- Fe$_{3}$Co$_{2}$NiSn$_{6}$ (space group Cmmm): MACE-MPA-0 (machine-learned potential) E$_{f}$ -0.1 eV atom⁻¹
- In4Se3S (space group P21): PET-MAD-S 1.6 (machine-learned potential) (remark: doubtful: it relaxed to a cell whose proportions differ from the given one's by over 8%) E$_{f}$ -0.7 eV atom⁻¹
- Ga$_{2}$TeSe (space group P3m1): DFT-r2SCAN (remark: doubtful: it includes the strain energy of another functional's geometry) E$_{f}$ -0.5 eV atom⁻¹
- Ga5N2SbAs2 (space group P1): DFT-PBEsol E$_{f}$ -0.2 eV atom⁻¹
- Hg$_{3}$Zn$_{3}$Se$_{5}$Te (space group P3m1): SevenNet-l3i5 (machine-learned potential) E$_{f}$ -0.4 eV atom⁻¹
- vanadyl molybdate (space group P4/n): r2SCAN+rVV10 (remark: doubtful: it includes the strain energy of another functional's geometry) E$_{f}$ -2.3 eV atom⁻¹
- Hf$_{3}$ZrSe$_{4}$Te$_{4}$ (space group Cm): PBE+D3(BJ) E$_{f}$ -1.1 eV atom⁻¹
- HfTi2 (space group C2/m): DFT-PBE (remark: doubtful: it includes the strain energy of another functional's geometry) E$_{f}$ 0.1 eV atom⁻¹
- NbWSe$_{4}$ (space group Cm): PBE+D3(BJ) E$_{f}$ -0.7 eV atom⁻¹
- Cu$_{4}$Zn (space group I4/m): DFT-PBE E$_{f}$ -0.1 eV atom⁻¹
- YTaMo$_{3}$W (space group R3m): DFT-PBEsol E$_{f}$ 0.1 eV atom⁻¹
- strontium iron arsenide (space group I4/mmm): DFT (LDA) (remark: doubtful: it includes the strain energy of another functional's geometry) E$_{f}$ -0.7 eV atom⁻¹
- Bi$_{2}$ScAlO$_{6}$ (space group R3): DFT-PBE (remark: doubtful: it includes the strain energy of another functional's geometry) E$_{f}$ -2.2 eV atom⁻¹
- BaSrZrTiO$_{6}$ (space group I$\bar{4}$): MACE-MPA-0 (machine-learned potential) E$_{f}$ -3.3 eV atom⁻¹
- Sb$_{2}$SeTe$_{2}$ (space group R3m): PET-MAD-S 1.6+D3(BJ) (machine-learned potential) E$_{f}$ -0.2 eV atom⁻¹
- CuGaI$_{2}$Br$_{2}$ (space group C2/m): vdW-DF-cx E$_{f}$ -0.8 eV atom⁻¹
- BiSbS$_{3}$ (space group Cm): PET-OMAD-S+D3(BJ) (machine-learned potential) E$_{f}$ -0.4 eV atom⁻¹
- Na2Bi2S3O (space group Imm2): DFT-PBE E$_{f}$ -0.8 eV atom⁻¹
- Ta$_{3}$CrSe$_{8}$, 2D sheet: MACE-MPA-0 (machine-learned potential) E$_{f}$ -0.7 eV atom⁻¹
- Ag$_{3}$Rh (space group Pm$\bar{3}$m): DFT-PBEsol E$_{f}$ 0.2 eV atom⁻¹
- monoclinic Nb6C5 (space group C2/m): DFT-PBE E$_{f}$ -0.7 eV atom⁻¹
- La$_{3}$LuO$_{6}$ (space group Cm): MACE-MPA-0 (machine-learned potential) E$_{f}$ -3.6 eV atom⁻¹
- InGaAl2Sb4 (space group I-42m): DFT-PBE E$_{f}$ -0.2 eV atom⁻¹
- GaAlNAs (space group P3m1): DFT-PBEsol E$_{f}$ -0.3 eV atom⁻¹
- InGa$_{3}$TeSe$_{3}$ (space group P3m1): DFT (LDA) (remark: doubtful: it includes the strain energy of another functional's geometry) E$_{f}$ -0.4 eV atom⁻¹
- Cs$_{2}$KGaCl$_{6}$ (space group F$\bar{4}$3m): PBE+D4 (remark: doubtful: it includes the strain energy of another functional's geometry) E$_{f}$ -1.7 eV atom⁻¹
- HfSnS3O (space group Cm): DFT-r2SCAN E$_{f}$ -1.4 eV atom⁻¹
- Ta3WMo2 (space group Amm2): DFT-r2SCAN E$_{f}$ -0.1 eV atom⁻¹
- SrCa (space group P4/mmm): SCAN (remark: doubtful: it includes the strain energy of another functional's geometry) E$_{f}$ 0.0 eV atom⁻¹
- In2AlAsSb2 (space group Imm2): DFT-r2SCAN E$_{f}$ -0.3 eV atom⁻¹
- barium disulfide (space group Cmmm): LAK (remark: doubtful: it includes the strain energy of another functional's geometry) E$_{f}$ -1.6 eV atom⁻¹
- TaIrSi$_{2}$ (space group Pmn2$_{1}$): revPBE (remark: doubtful: it includes the strain energy of another functional's geometry) E$_{f}$ -0.4 eV atom⁻¹